DFT results

* Ba₂O₆PbSn (P4/mmm, tetragonal): DFT-PBEsol lattice constant a 5.959 Å, lattice constant c 4.213 Å, density 7.732 g/cm³, mean distance to the nearest neighbour 2.255 Å
* 2H delafossite AlCuO₂, -2.4% (0001) biaxial strain: DFT (r2SCAN) energy relative to the unstrained cell 14.12 meV/atom, mean in-plane stress, positive in tension -10.00 GPa
* GaInSe₂ (R3m, rhombohedral): PBE+D3(BJ) (remark: without LO-TO splitting) highest zone-center phonon 263 cm-1
* sulvanite-type Cu₃NbS₄: hybrid DFT (HSE06) calculated smallest direct gap 3.133 eV
* MgO₄SiZn (I2₁2₁2₁, orthorhombic), shear strain of +3% between the [010] and [100] directions: DFT-PBEsol (remark: doubtful) hole mass (harmonic mean over directions) 2.977 m_e
* B₃CV₁₆Y₄ (P6̄m2, hexagonal): DFT-PBE formation energy -0.01 eV/atom
* Ba₂O₆PbW (I4/m, tetragonal): DFT (r2SCAN) formation energy -2.58 eV/atom
* CdMgSSe (Pmm2, orthorhombic): HSE06+D3(BJ)-ATM+SOC calculated smallest direct gap 2.561 eV
* O₁₅Sr₆V₅ (P1, triclinic): PBE+U magnetic moment 0.27 μB/atom
* Nb₂W₅ (C2/m, monoclinic), -1.5% (010) biaxial strain: MACE-MPA-0 (machine-learned potential) volume 16.4 Å³/atom
* CN₂NbW₂ (Cm, monoclinic), Cm atomic arrangement with 56% mixed pairs: PET-OMat-S (machine-learned potential) volume 11.3 Å³/atom
* C₈GeSi₇ (R3m, rhombohedral), -2% axial strain in the [0001] direction: GFN1-xTB (tight binding) calculated smallest direct gap 2.885 eV